When P-6m2 MoC(10-10) on Im-3m V(110) is calculated with r2SCAN+rVV10, the interface separation energy is 6.96 J m⁻², the shortest distance across the interface is 1.87 Å and the contact potential difference Φ(MoC) − Φ(V) is 0.32 eV.
We ran r2SCAN+rVV10 on a film of monoclinic MoTe2(001) on orthorhombic YGe3(001) and found that its interface separation energy is 0.54 J m⁻², its shortest distance across the interface is 3.18 Å and its contact potential difference Φ(MoTe2) − Φ(YGe3) is 0.59 eV.
We ran r2SCAN+rVV10 on a film of cubic YZn(111) on fcc Cu(111) and found that its interface separation energy is 2.90 J m⁻², its shortest distance across the interface is 2.44 Å and its contact potential difference Φ(YZn) − Φ(Cu) is -1.16 eV.
When the Zn(0001)/HfSi(210) interface is calculated with r2SCAN+rVV10, the work of interfacial separation per unit area is 1.67 J m⁻², the work of adhesion (capped at twice the metal surface energy) is 1.15 J m⁻², the wetting angle is 0 ° and the vertical distance across the interface is 1.98 Å.
When a film of hexagonal NbN(10-10) on rhombohedral RbErO2(0001) is calculated with r2SCAN+rVV10 (remark: this method failed a lab check: work of separation), the interface separation energy is 0.62 J m⁻².
We ran r2SCAN+rVV10 on a film of tetragonal AlInP2(112) [zincblende (110)] on tetragonal Si3Ge(112) [diamond structure (110)] and found that its interface separation work (W_sep) is 2.56 J m⁻², its minimum film–substrate interatomic distance is 2.27 Å and its interface dipole energy is -0.33 eV.
When a film of orthorhombic Si2CN4(100) on trigonal Li2ZrF6(10-10) is calculated with r2SCAN+rVV10, the interface separation energy is 0.86 J m⁻², the shortest distance across the interface is 1.72 Å and the interface dipole potential is 1.58 eV.
We ran r2SCAN+rVV10 on R-3m Sb2Te3(0001) on I4/mmm Ba4As2O(001) and found that its interface separation energy is 0.46 J m⁻², its shortest distance across the interface is 3.52 Å and its interface dipole potential is 0.88 eV.
We ran r2SCAN+rVV10 on Cd(0001) on VN(001) (rock salt structure) and found that its work of interfacial separation per unit area is 0.89 J m⁻², its work of adhesion (capped at twice the metal surface energy) is 0.89 J m⁻², its wetting angle is 21 ° and its vertical distance across the interface is 2.72 Å.
We ran r2SCAN+rVV10 on a film of t-ZrO2(001) on cubic CsCl(100) and found that its interface separation energy is 0.58 J m⁻², its shortest distance across the interface is 2.63 Å and its interface dipole potential is 0.35 eV.
We ran r2SCAN+rVV10 on the CuAu(101)/Sc-terminated ScB2(11−21) interface and found that its work of interfacial separation per unit area is 2.49 J m⁻², its work of adhesion (capped at twice the metal surface energy) is 2.49 J m⁻², its wetting angle is 40 ° and its vertical distance across the interface is 1.78 Å.
We ran r2SCAN+rVV10 on a film of cubic GeTe(100) on tetragonal ZnF2(100) and found that its interface separation energy is 0.25 J m⁻², its shortest distance across the interface is 2.97 Å and its interface dipole potential is -0.34 eV.
We ran r2SCAN+rVV10 on a film of orthorhombic LaFeO3(001) on hexagonal Si3N4(10-10) and found that its interface separation energy is 2.69 J m⁻², its shortest distance across the interface is 1.65 Å and its interface dipole potential is -2.54 eV.
We ran r2SCAN+rVV10 on a film of trirutile-type MgTa2O6(101) on cubic K2SnCl6(100) and found that its interface separation energy is 0.27 J m⁻², its shortest distance across the interface is 2.44 Å and its interface dipole potential is 0.57 eV.
When a film of orthorhombic Ag2BaSnS4(001) on MgAgAs-type HoAuSn(110) is calculated with r2SCAN+rVV10, the interface separation energy is 1.61 J m⁻², the shortest distance across the interface is 2.61 Å and the interface dipole potential is 0.49 eV.
We ran r2SCAN+rVV10 on a film of 4H SiC(10-10) on cubic RbHgF3(100) and found that its interface separation energy is 3.20 J m⁻², its shortest distance across the interface is 1.61 Å and its interface dipole potential is -0.43 eV.